[PBEsol] CrN2 (P-6m2): average volume per atom = 7.7 A^3/atom
[PBEsol] trigonal RaPbSeO6 (P312): elastic stiffness constant C33 = 102.0 GPa, elastic stiffness constant C44 = 31.44 GPa, Poisson's ratio (Hill) = 0.329, longitudinal wave velocity of the polycrystalline aggregate = 4.295 km/s, isotropic aggregate VS = 2.168 km/s, Debye temperature from elastic wave velocities = 286.6 K
[PBEsol] orthorhombic PbPdPt2O6 (Cmmm): Debye temperature from elastic wave velocities = 327.9 K
[PBEsol] trigonal Au4Ge4BiSb3 (P3m1): density of states N(E) averaged over approximately EF ± 0.4 eV = 0.449 states/eV per atom, Γ-point frequency of the computational cell's topmost phonon branch = 157.8 cm-1, ΔH_mix relative to AuGeBi (P3m1) and AuGeSb (P3m1) = 3.456 meV/atom
[r2SCAN] rhombohedral CaYSeS (R3m), +2.4% shear, axes [0001] and [1-100]: lowest q = 0 optical phonon frequency ν_opt (minus sign if imaginary) = 149.8 cm-1
[PBEsol] Zn3SiGe2P6 (C2): average volume per atom = 19.3 A^3/atom
[r2SCAN] triclinic ordered Mg0.2Zn0.8S0.8Te0.2 (P1): crystallographic density Dx = 4.127 g/cc, average nearest-neighbour interatomic distance = 2.379 Å, unit-cell parameter a = 5.593 Å, lattice constant b = 6.805 Å, unit cell dimension c = 6.850 Å, average bond length from Zn to its 4 closest atoms = 2.402 Å
[Tersoff (force field)] trigonal ordered Ge0.75Si0.25 (P3m1), (0001) in-plane biaxial strain of -1%: E_strain = 2.687 meV/atom, average in-plane stress (σxx + σyy)/2 (tensile > 0) = -1.992 GPa